Calculated properties

crystal & space group & case & theory & remark & result \\
\hline
GaAs & F-43m, no. 216 & ordered alloy with Te substituting for 1 of 8 As atoms, charge-neutral Ga8As7Te cell with F-43m symmetry, under [111] uniaxial tensile stress, remaining stresses zero & r2SCAN & on a k-mesh that may miss the band edges & calculated band gap (from the highest filled to the lowest empty level, so zero if the guest adds carriers, at 12.5% tensile strain) 0.00 eV; calculated band gap (from the highest filled to the lowest empty level, so zero if the guest adds carriers, at 15% tensile strain) 0.00 eV; calculated band gap (from the highest filled to the lowest empty level, so zero if the guest adds carriers, at 16.2% tensile strain) 0.00 eV; calculated band gap (from the highest filled to the lowest empty level, so zero if the guest adds carriers, at 17.5% tensile strain) 0.00 eV \\
BAs & F-43m, no. 216 & stretched along [210], otherwise unconstrained & HSE06 on r2SCAN geometries & on a coarse k-mesh that may miss the band edges & band gap (at r2SCAN's highest stress) 0.00 eV \\
GaSb & F-43m, no. 216 & (110) equi-biaxial tensile straining with free Poisson relaxation perpendicular to the plane & HSE06 on r2SCAN geometries & on a coarse k-mesh that may miss the band edges & band gap (at r2SCAN's highest stress) 0.00 eV \\
BaTiO3 & P4mm & tetragonal perovskite structure, in shear on (011) along [100], other stresses relaxed & HSE06 on r2SCAN geometries & in r2SCAN the structure is unstable, or nearly so, even before it's strained; on a coarse k-mesh that may miss the band edges & band gap (at r2SCAN's highest stress) 4.48 eV \\
Ga2O3 & R-3c, no. 167 & α-Al2O3 structure type, shear plane (0001), shear direction [-1100], other σij = 0 & r2SCAN & past the first instability in r2SCAN; on a coarse k-mesh that may miss the band edges & band gap (at r2SCAN's highest stress) 2.87 eV \\
BeSe & F-43m, no. 216 & stretched along [110], otherwise unconstrained & r2SCAN & on a k-mesh that may miss the band edges & calculated band gap (at 12.5% tensile strain) 2.31 eV; calculated band gap (at 15% tensile strain) 2.18 eV; calculated band gap (at 17.5% tensile strain) 2.08 eV; calculated band gap (at 20% tensile strain) 2.01 eV; calculated band gap (at 22.5% tensile strain) 1.91 eV; calculated band gap (at 25% tensile strain) 1.77 eV \\
ZnO & P63mc, no. 186 & hexagonal wurtzite, hydrostatic pressure held at 4 GPa, stretched along [2-1-10], other stresses kept at their hydrostatic values, stress and strain zeroed after pressurization & HSE06 on r2SCAN geometries & on a coarse k-mesh that may miss the band edges & band gap (at r2SCAN's highest stress) 2.54 eV \\
SnS2 & P-3m1, no. 164 & 1T, tension along [10-10], other stresses relaxed & HSE06 on r2SCAN+rVV10 geometries & past the first instability in r2SCAN+rVV10; on a coarse k-mesh that may miss the band edges & band gap (at r2SCAN+rVV10's highest stress) 1.54 eV \\